{"formula": "elemental silicon", "sg": "Ia-3, no. 206", "xc": "vdW-DF2", "energy relative to the diamond cubic phase [meV atom⁻¹]": 226.0}